First-principles data

crystal  symmetry  case  functional  remark  result
ZrV2SSe5  No. 156  -2.4% equibiaxial strain in (0001)  r2SCAN  -  net moment 0.2 μB/atom
Cu3AuCl4  No. 139  -  PBE+D3(BJ)  doubtful  density of states within about 0.2 eV of the Fermi level 0.203 states/eV per atom
CsInI4  No. 65  -  PET-MAD-S 1.6 (machine-learned potential)  -  lowest optical phonon at the zone centre (negative if imaginary) 10.94 cm⁻¹
ordered Zr0.5Ti0.5Ge  No. 10  -  LAK  -  density of states within about 0.2 eV of the Fermi level 0.401 states/eV per atom; mean Fermi velocity 4.155 10⁵ m/s